formula & space group & system & functional & remark & result \\
\hline
IrAl & Pm-3m & interstitial I, most stable site, I next to 2 Al and 4 Ir, host Al displaced off the lattice sites & DFT-r2SCAN & the real crystal is probably full of vacancies, unlike this ideal one & Bader charge on I -0.36 e; QTAIM atomic basin volume of I 18.5 Å3 \\
distorted cubic TaN(100) without adsorbates & - & I atom (bonded to Ta of the surface; one of 2 alike) of reacted SiI4 (split into I2Si (on Ta) and 2 × I (on Ta)), coverage 0.65 per nm² & r2SCAN on r2SCAN+rVV10 geometries & the thin slab distorts; the surface is metastable, as it has a lower form; other products may be lower & Bader charge on I in the ground state -0.53 e; Bader charge on core-ionised I, counting the hole's positive charge 0.03 e; number of electrons gained by the adsorbate on core-hole formation from Bader analysis, which overestimates the charge transfer 0.58 \\